| formula | space group | system | theory | remark | result |
|---|---|---|---|---|---|
| ordered GeSe$_{0.25}$S$_{0.75}$ | No. 2 | Nb$_{Ge}$ center, ordered alloy, Wyckoff position 2i, coordinated by 3 S at a mean distance of 2.44 Å, growth conditions minimizing its formation energy, μ_Nb = -2.6 eV and μ_Ge = 0 eV referenced to the elemental phases | r²SCAN+rVV10 with HSE06 band edges | the defect may not keep this charge in a larger cell; not checked against measurements | formation energy at the VBM for charge state +3 1.97 eV; formation energy at the VBM for charge state -3 6.70 eV |
| gaseous Bi(OH) | - | name: hydroxobismuth | binary-encounter-Bethe (BEB) theory on G0W0 levels//ωB97X-D3(BJ) | not checked against measurements | total electron-impact ionization cross section Q$_{ion}$(50 eV) 7.07 Å²; total electron-impact ionization cross section Q$_{ion}$(70 eV) 7.12 Å²; total electron-impact ionization cross section Q$_{ion}$(100 eV) 6.69 Å²; total electron-impact ionization cross section Q$_{ion}$(200 eV) 5.10 Å²; total electron-impact ionization cross section Q$_{ion}$(500 eV) 2.92 Å²; total electron-impact ionization cross section Q$_{ion}$(1000 eV) 1.75 Å² |
| amorphous InGaZnO$_4$ with a low mass density of 4.75 g cm⁻³ | - | In atom (with a share of the trapped electrons; neighbours O at 2.12, 2.17 and 2.22 Å; H at 2.22 Å; nearest metal In at 2.92 Å; 1.65 Å from the defect) at an O vacancy holding one H (charge -1; as H on metal; the missing O was bonded to 3 In; nearest metals In at 1.7 Å, In at 1.7 Å, In at 2.2 Å, Zn at 3.1 Å and Zn at 3.3 Å) | r²SCAN | a learned potential made the glass; it may ionize in a larger cell; metals trap two of the electrons, and in HSE06 such forms are almost never as stable as charge +1 | change in s-orbital occupation in the atomic sphere relative to the same atom in the defect-free structure 0.13 |
| magnesia | - | Au$_{Mg}$ center, charge +2, spin 1/2, about D4h symmetry, nucleus: Mg with 6 O at 2.05 to 2.18 Å, 3.04 Å from the atom with the most spin, mean of 8 alike | HSE | the isotropic part lacks core polarization | ²⁵Mg HFC principal component A$_{ii}$ (smallest in magnitude) 0.54 MHz; principal value of A(²⁵Mg) with the second-largest magnitude 0.77 MHz; principal value of A(²⁵Mg) with the greatest magnitude 0.88 MHz |
| hydroxylated monoclinic HfO2(-111), with 2.3 terminal OH and 2.3 bridging OH per nm² | - | band of the bend of OH bonded to Hf and In (the lower in wavenumber of 2 such; one mode per cell) at the reacting site after the step O-H* + InMe3 → O-InMe2* + CH4, 1.3 nm² cell | r²SCAN+rVV10 | such values missed their lab check in r2SCAN+rVV10; noisy force constants; the product may have lower forms | harmonic wavenumber 592 cm⁻¹ |
| 4H-SiC(000$\bar{1}$) that is otherwise covered with H | - | reaction PH3(g) → PH2* + H* (dissociative adsorption) at two neighbouring top atoms (bare C and bare C), 0.98 nm² supercell | ωB97M-V//r²SCAN+rVV10 | not checked against measurements | adsorption energy prior to reaction, negative for binding -1.93 eV; overall reaction energy, from the separated reactants to the product -4.43 eV |
| (C_O + H) near the a-SiO$_2$/a-InGaZnO$_4$ interface (model 2) | - | at a depth of 1.9 Å in amorphous InGaZnO$_4$ from interface 1 | r²SCAN | one site in one model; one charge is only metastable; the glass itself may hold the carrier; the passivant doesn't stay bonded at the defect; includes a wider rearrangement of the stack; an unsure charge correction; its depth differs with its charge; the same calculation in HSE06 missed its lab check | +7/+5 CTL referenced to the VBM of amorphous InGaZnO$_4$ 2.32 eV; +7/-1 CTL referenced to the VBM of amorphous InGaZnO$_4$ 1.92 eV |
| cleavage of the indium-nitrogen (In-N) bond of the InN model cluster In(OH)F(H$_2$O)-NHIn(OH)$_2$(H$_2$O) by H$_2$O$_2$ in water, the O-O bond of H$_2$O$_2$ remaining whole | - | microsolvated by 3 extra waters, 1 mol/L etchant, metal binds the entering ligand first | PBE0-D3(BJ)/SMD//B3LYP-D4 | this method missed its lab check; includes the metal's uptake of water; the metal may hold too few waters; forms with a further bridge, which can be much lower, were left out | complexation free energy at 25 °C (reactant complex minus separated reactants) -25.5 kJ/mol; ΔG of TS1 for In-O bond formation at 25 °C with respect to the separate reactants -13.8 kJ/mol; ΔG(separated reactants → intermediate) at 25 °C, with the bond still intact and a new ligand other than water on the metal -28.8 kJ/mol; Gibbs energy of the In–N cleavage/H-transfer transition state TS2 at 25 °C relative to the reactants at infinite separation 32.7 kJ/mol; relative Gibbs energy of the post-reaction complex (25 °C, separated reactants as zero) -22.1 kJ/mol |
| (0001) surface of ruthenium with every fcc hollow occupied by one hydrogen atom | - | Hf atom (in C8H21HfO4; bonded to 4 O, and to 3 Ru of the surface) of reacted Hf(OEt)4 (turned into C8H21HfO4 (with H from the slab, on Ru)), at a coverage of 0.63/nm² | RPBE ΔSCF on r²SCAN+rVV10 geometries | not checked against measurements; other products may be lower; less sure for a transition metal in a compound | core-level Hf 4f7/2 binding-energy shift (relative to Hf bonded to 4 O in gaseous Hf(OEt)4, after adding the adsorbate-free surface's work function) -0.83 eV |
| CH$_3$C adsorbed on the Al-terminated NiAl(100) surface | - | - | rev-vdW-DF2 | some starts fell apart, so it may be short-lived | net QTAIM charge on the adsorbate -2.09 e; ΔΦ upon adsorption (1 adsorbate per 1.0 nm²) -0.15 eV; upper end of the adsorbate's harmonic vibrational spectrum 2960 cm⁻¹ |
| surface reaction N$_2$H$_4$(ads) → 2 NH$_2$(ads) on Rh(111) with 1.9 EtCp per nm² coadsorbed | - | supercell area of 1.57 nm² | RPBE//rev-vdW-DF2 | the clean surface's cell may differ in width | TS energy shift, covered minus clean surface, gas-referenced 0.54 eV |
| silicon | - | nearest-neighbor C$_{i}$–Zn$_{Si}$ pair, net spin moment: 0 μB for charge 0, 1 μB for charge -1, metastable defect configuration for charge -1 | DD-r²SCAN | it has rearranged away from the named sites; the same atoms are lower as another defect; such values missed their lab check | PL band width W(0 K) for hole capture by the -1 state 0.07 eV |
| hydroxylated anatase TiO$_2$(001) with 4.7 terminal OH/nm² | - | reaction O-TiBr3* + H2O → O-TiBr2(OH)* + HBr (co-reactant's ligand exchange; following O-H* + TiBr4 → O-TiBr3* + HBr; the grafted Ti is bonded to one O and one OH of the surface), 1.28 nm² supercell | rev-vdW-DF2//r²SCAN+rVV10 | r2SCAN+rVV10 missed its lab check on barriers; the barrier may be largely the molecule's release from another site; the saddle covers only part of the step; the saddle may be that of another motion | activation barrier relative to the adsorbed state 0.46 eV; apparent barrier referenced to separated reactants -0.17 eV; ΔE‡_rev (referenced to an intermediate) 0.21 eV; energetic span of the reaction path, desorption included (largest rise from any state to a later one) 0.75 eV |
| β-silicon nitride | - | nearest-neighbor Vac$_{N}$–Ge$_{Si}$ pair, minimum-energy configuration at every charge state | r²SCAN | the supercell may bias an open shell's anisotropy; not checked against measurements | slope of the defect formation energy versus biaxial strain in the (001) plane (tensile positive) for charge state 0 -37 meV/%; lowest slope of formation energy vs. tensile strain among defect orientations, uniaxial stress along [100], charge 0 -122 meV/%; dE_f/dε for uniaxial stress ∥ [100] (ε > 0 in tension, q = 0, max. over orientations) 62 meV/% |
| gallium(III) arsenide | - | Cr$_{Ga}$ center, charge -1, spin 2, about Cs symmetry, nucleus: Ga with 4 As at 2.43 to 2.47 Å, 3.99 Å from the atom with the most spin, mean of 2 alike | PBEsol on HSE06 geometries | - | Voronoi atomic spin population ρ 0.021 electrons |
| diffusion of the pair of substitutional Cl and a vacancy on Al sites along the (112)[1-10] symmetric tilt grain boundary in θ-CuAl2 | - | - | GGA-PBEsol | not checked against measurements; a path might leave an antisite behind; a lower path may exist | migration energy barrier in the [1$\bar{1}$0] direction 1.55 eV; migration energy barrier in the [11$\bar{1}$] direction 1.42 eV; lowest activation energy for migration along the boundary minus that in the bulk 0.27 eV; migration barrier in the easiest direction minus the bulk's, plus the segregation energy -0.82 eV |
| a P vacancy near the interface of HfO2 on In-terminated InP(001) | - | 8.0 Å into the InP from interface 1, the upper cation-terminated (001) face of InP against HfO2, at a site bonded to 4 In | TASK | one site in one model; not converged with the cell's size; the same calculation in HSE06 missed its lab check | +1/-1 CTL relative to the InP VBM 0.85 eV |
| zero-bias MIM junction of FE Hf$_{0.5}$Zr$_{0.5}$O$_2$(001) (Pca2_1) with Mo(110) on both sides | - | 8 cation planes thick, ordered alloy, bcc Mo strained to fit the film, abrupt single-domain model, polarization counted from cubic fluorite, with Sc in place of all the outermost cations and 1/2 O removed for each outermost cation at its top interface | r²SCAN+rVV10 | not checked against measurements | difference in average electron barrier height of the two interfaces (polarization up minus down) -0.87 eV; energy difference between polarization states (up minus down) -0.58 J m⁻²; top-electrode voltage that equalises the energies of the two polarisation states (to first order) 0.67 V |
| gas-phase protolysis WH2Cp2 + HN(CH3)2 → WH(N(CH3)2)Cp2 + H2 | - | - | ωB97X-D3(BJ) | - | length of the newly formed W–N bond in the first product 2.06 Å; MBO(W–N) for the new bond in the first product 0.94; first product's Hirshfeld charge on tungsten 0.32 e; length of the new H-H bond in the second product 0.76 Å; Mayer bond order between the two newly bonded H atoms of the second product 1.00 |
| rock-salt-structured SrO with Sr-site Ba substitution (2 in 16 f.u.) | - | one quasi-random cell, stress-free, space group Fmmm, pseudocubic axes a ≤ b ≤ c, single domain at 0 K and fixed strain | r²SCAN+rVV10 with PBEsol's Born charges and ε∞ | this method missed its lab check | mean zero-frequency dielectric permittivity ε(0) 20.2; static dielectric constant along a 20.1; static ε$_r$ along b 20.1; static dielectric constant along c 20.3 |
| the aqueous cleavage of the Sn-O bond of Sn(OH)3-OSn(OH)3 (a cluster model of SnO2) by acid hydrolysis with H3O⁺ | - | 3 further explicit waters, etchant at 1 mol/L, hydrolysis | LC-ωPBE-D3(BJ)/SMD//B3LYP-D4 | this method missed its lab check; the change with temperature is unreliable; the metal has fewer neighbors than in many solids, so may react far more easily than its film; the metal may hold too few waters; ωB97M-V's barriers on metals are below measured ones; forms with a further bridge, which can be much lower, were left out | log₁₀(k$_{TST}$/s⁻¹) per bond (80 °C, [etchant] = 1 M) 5.7; log₁₀(k$_{TST}$/s⁻¹) per bond (160 °C, [etchant] = 1 M) 6.8 |
| iridium dioxide | No. 136 | rutile-type, (001)[010] shear, all other stress components relaxed | r²SCAN | run without spin, though a magnetic state lies lower at the highest stress | ΔV/V$_0$ at shear strain γ = 21% -2.4 %; ΔV/V$_0$ at shear strain γ = 24.5% -3.4 %; ΔV/V$_0$ at shear strain γ = 28% -4.5 %; ΔV/V$_0$ at shear strain γ = 31.5% -5.6 %; ΔV/V$_0$ at shear strain γ = 35% -6.9 %; ΔV/V$_0$ at shear strain γ = 35.9% -7.3 % |
| volume diffusion of tantalum in copper | - | - | GGA-PBEsol | the same calculation in r2SCAN missed its lab check | sum of migration energy and any defect formation energy 1.97 eV |
| a-InGaZnO (In:Ga:Zn = 5:1:3) | - | O atom (bonded to 4 In at 2.11 to 2.14 Å), quenched structure 6, no defects | HSE06 on r²SCAN geometries | such values missed their lab check; a learned potential made the glass | ¹⁷O quadrupolar coupling constant C_Q 1.86 MHz |
| pristine Si$_{0.5}$Ge$_{0.5}$(100) with buckled dimers in a p(2×2) arrangement | - | F atom (bonded to Si of the surface; F-surface Si 1.61 Å) of reacted ClF3 (split into Cl (on Ge) and 3 × F (on Si)), at a coverage of 0.82/nm² | HSE06 ΔSCF on r²SCAN+rVV10 geometries | not checked against measurements; one random arrangement of the alloy; other products may be lower | F 1s core-level shift vs. the mean of the 3 F atoms bonded to Cl in gas-phase ClF$_3$ -3.39 eV |
| thermal ALD of NiSi on Ni/Si-terminated NiSi(010) (axes b < a < c) from Ni(EtCp)2, then SiCl4, then H2 | - | doses: 10 Pa for 2 s then 100 Pa for 10 s then 100 Pa for 10 s, with 5 s purges | a mean-field microkinetic model on rev-vdW-DF2 (worse than guessing on published processes) | this model missed its lab check; growth from the precursor alone may be false; the model has no sink for the precursor's carbon, so any that stays limits growth; no growth of NiSi, with solid C favoured; that may be false, as this functional puts deposition too far uphill | net Ni gain per ALD cycle at a substrate temperature of 200 °C 0.078 atoms/nm²; net Si gain per ALD cycle at a substrate temperature of 200 °C 0.038 atoms/nm²; net Ni gain per ALD cycle at a substrate temperature of 300 °C 0.016 atoms/nm²; net Si gain per ALD cycle at a substrate temperature of 300 °C 0.016 atoms/nm² |
| a-SiOₓ (x = 1.75, Si$_{40}$O$_{70}$ model) | - | reaction Si-Si + H2 → Si-H + H-Si of one molecule with one Si-Si bond, at one representative 2.35 Å bond, attacked Si coordinated to 3 O and 1 Si, leaving Si coordinated to 3 O and 1 Si at 105°, 112° and 116° to that bond | r²SCAN+rVV10 | the glass is a bond-switching model | zero-point correction ΔE$_{ZPE}$ for the intact molecule adjacent to the bond before reaction (vs. isolated molecule and pristine glass) 0.05 eV; ZPVE contribution to the reaction energy ΔE$_r$ (w.r.t. the gas-phase reactant and guest-free glass) 0.24 eV |
| the reaction BH2OC(CF3)(CHC(CF3)(O))* → BHOC(CF3)(CHC(CF3)(O))* + H* on Ir(100) | - | - | harmonic transition-state theory on optB88-vdW//rev-vdW-DF2 | the same calculation in rev-vdW-DF2 missed its lab check on barriers | base-10 logarithm of the per-site reverse rate constant in s⁻¹ at 300 °C and unit coverages 0.3; log10 of the reactive sticking coefficient at 300 °C 0.0 |
| cleavage of SiCl$_4$* into SiCl$_3$* + Cl* on a NbSi$_2$(10$\bar{1}$2) slab terminated by Si and pre-covered by 6.5 CH$_3$ per nm² | - | supercell area of 1.53 nm² | r²SCAN+rVV10//rev-vdW-DF2 | the same calculation in rev-vdW-DF2 missed its lab check on clean surfaces' barriers; the barrier may be too high, as the path starts above the reactants' lowest state; the surface itself rearranges; may include a further rebuilding of the surface; the barrier may be too low, as DFT didn't follow the whole path | E$_{TS}$ − E(gas-phase reactant) 1.30 eV |
| aluminum nitride | - | nearest-neighbor Y$_{Al}$–Ti$_{Al}$ pair, charge 0, spin 1/2, about Cs symmetry, nucleus: Al with 4 N at 1.84 to 1.91 Å, 3.22 Å from the atom with the most spin, mean of 2 alike | r²SCAN on HSE06 geometries | the isotropic part lacks core polarization | a$_{iso}$(²⁷Al) 3.14 MHz; ²⁷Al dipolar hyperfine coupling b (A$_∥$ = a$_{iso}$ + 2b) 0.71 MHz |
| O vacancy in amorphous In–Ga–O with a cation ratio In:Ga of 2:1 | - | S4 (180-atom structural model) | HISS + transition-state theory with r²SCAN prefactors | a learned potential made the glass; not checked against measurements; the highest saddle's energy is only estimated | E$_a$ of defect diffusion in charge state +2, 100–400 °C 1.43 eV; log10 of the Arrhenius prefactor of the diffusivity in cm²/s for charge +2 between 100 and 400 °C -2.4 |
| transition state for gas-phase ligand exchange between ZrCl$_4$ and SiF$_4$ to give ZrCl$_3$F and SiClF$_3$ | - | singlet pathway | ωB97X-D3(BJ) | - | Zr···Cl separation in the bond undergoing cleavage 2.51 Å; MBO of the breaking Zr–Cl bond 0.62; Si···F separation in the bond undergoing cleavage 1.75 Å; MBO of the breaking Si–F bond 0.71; r_Zr–F (forming bond) 2.18 Å; Mayer bond index for the forming Zr-F bond 0.32 |